{"formula": "Pb₃HgS₄", "sg": "P4/mmm", "xc": "r2SCAN+rVV10", "remark": "doubtful: it includes the strain energy of another functional's geometry", "energy of formation [eV/atom]": -0.54}
{"formula": "wolframite-type GaTaO₄", "case": "(010) biaxial strain, ε = +1%", "xc": "HSE06", "remark": "doubtful", "hole mass (harmonic mean over directions) [m_e]": 3.959}